Simulation summary

At the r2SCAN level, orthorhombic CuScSi₂ (space group Cmcm) shows an interband ε2 (0.5 eV) of 60, an interband ε2 (0.75 eV) of 53, an interband ε2 (1 eV) of 46, an interband ε2 (1.25 eV) of 41, an interband ε2 (1.5 eV) of 27 and an interband ε2 (2 eV) of 22.

According to r2SCAN, SrRh4Sb12 (space group Im-3) has an interband ε2 (3 eV) of 23 and an interband ε2 (5 eV) of 8.3.

According to r2SCAN, hexagonal AlN₂Sc₄Sn (space group P6̄m2) has an interband ε2 (3 eV) of 10 and an interband ε2 (5 eV) of 8.0.

According to r2SCAN, tetragonal N₅PY₃ (space group I4/mcm) has an interband ε2 (0.5 eV) of 8.6, an interband ε2 (0.75 eV) of 8.2, an interband ε2 (1 eV) of 4.6, an interband ε2 (1.25 eV) of 1.8, an interband ε2 (1.5 eV) of 1.5 and an interband ε2 (2 eV) of 0.85.

According to r2SCAN, YIrZn (space group Cmcm) has an interband ε2 (3 eV) of 14 and an interband ε2 (5 eV) of 6.8.

According to r2SCAN, hexagonal GaMg₇ (space group P6̄m2) has an interband ε2 (0.5 eV) of 156, an interband ε2 (0.75 eV) of 128, an interband ε2 (1 eV) of 74, an interband ε2 (1.25 eV) of 48, an interband ε2 (1.5 eV) of 39 and an interband ε2 (2 eV) of 14.

At the r2SCAN level, cubic CDy₃Sn (space group Pm3̄m) shows an interband ε2 (3 eV) of 11 and an interband ε2 (5 eV) of 6.2.

At the r2SCAN level, tetragonal AgMgPd₂ (space group P4/mmm) shows an interband ε2 (3 eV) of 9.4 and an interband ε2 (5 eV) of 4.5.